DFT results

compound	symmetry	case	theory	remark	result
the reaction Al(CH3CH(CH2)CH3)(Cp)* → Al(Cp)* + CH3CH(CH2)CH3* on Al-terminated D023-ZrAl3(110)	-	-	r2SCAN+rVV10//rev-vdW-DF2	the same calculation in rev-vdW-DF2 missed its lab check; no saddle, as the path falls straight to the products	energy of the proposed path's top above the adsorbed reactant 0.07 eV
amorphous HfO2 on amorphous In2O3	-	In atom (bonded to 5 O at 2.08 to 2.21 Å and 1 N at 2.27 Å; bonded to the added N; 3.4 Å into the amorphous In2O3 from the interface) at an O vacancy with added N (charge +5; 1.6 Å into the amorphous In2O3 from the interface) in a stack	HSE06 ΔSCF	atoms' shifts narrowly missed their lab check; one small model of the interface; includes a wider rearrangement of the stack; atoms move off their sites	core-level In 3d binding-energy shift (relative to the mean line inside the amorphous In2O3 without the defect) 0.37 eV
stibnite Sb2S3	Pnma	W on Sb's site, on the 4c site with 5 S neighbours at a mean 2.70 Å	DFT-HSE06	-	highest stable charge 3 e
SiH3CH3* → SiH2CH3* + H* on Cl-precovered, Si-terminated Mo3Si(110) (8.9 Cl/nm²)	-	surface cell area 1.35 nm²	rev-vdW-DF2	this method missed its lab check on clean surfaces' barriers; the layer rearranges into a higher form than its reference, and a lower one may exist; only an estimate, as no saddle converged	activation barrier from the adsorbed reactant 0.96 eV; reverse activation barrier from the separately adsorbed products 0.49 eV; energy of the transition state relative to the gas-phase reactant 0.75 eV
bare Ru(0001)	-	C atom (bonded to H and 2 C, and to Ru of the surface; one of 4 alike) of intact adsorbed (benzene)(1,3-cyclohexadiene)ruthenium, coverage 0.99 per nm²	PBEsol ΔSCF on r2SCAN+rVV10 geometries	its lab check passed, but had no case like this; partly dissociated, with a bond stretched by over 18%	core-level C 1s binding energy (from the Fermi level, calibrated to one measured line) 284.05 eV
InP	-	B_In–H_i pair, charge +1, C3v symmetry, local vibrational mode: the 9th highest of 10, mostly of atoms other than the defect's H and B, in a phonon gap	DFT-r2SCAN	its lab check passed, but had no case like this	harmonic wavenumber 224 cm-1; harmonic wavenumber (D in place of the defect's H) 222 cm-1
Si4O5N2 on (001) silicon	-	Si atom (bonded to 1 N at 1.87 Å and 3 Si at 2.42 to 2.45 Å; bonded to the added N; 1.8 Å into the Si from the interface) at a Si dangling bond (backed by three Si, a centre of the Pb family) with N in place of the Si (charge 0; 0.8 Å into the Si from the interface) in a stack	HSE06 ΔSCF	atoms' shifts narrowly missed their lab check; one small model of the interface; the frozen core made Si's shifts 12% too large in test molecules	core-level Si 2p binding-energy shift (relative to the same atom without the defect) 1.11 eV
reconstructed F-terminated a-SiO2 surface	-	one impact of a neutral 15 eV Ar atom, incident along the normal, aimed at a point 0.1 Å from the highest atom, which is F, on a line that passes 0.10 Å from F 0.8 Å above the top and 1.02 Å from Si 0.4 Å below the top, slab at 0 K, depths below the host's highest atom, negative above it	r2SCAN molecular dynamics	the total energy wasn't well conserved; one trajectory, not a mean; a learned potential made the glass	gain in potential energy (at 111.8 fs) 9.13 eV; gain in potential energy (at 153.2 fs) 9.02 eV; gain in potential energy (at 279.1 fs) 8.01 eV; gain in potential energy (at 405.1 fs) 6.95 eV; gain in potential energy (at 573.1 fs) 5.76 eV; gain in potential energy (at 699.1 fs) 5.22 eV